First-principles data

YScNb2O8 (I-4) / MACE-MPA-0 (machine-learned potential) (remark: doubtful: the cell and its end members may not have kept one structure) / ΔE_mix vs. I41/a YNbO4 and I41/a ScNbO4 16.59 meV atom⁻¹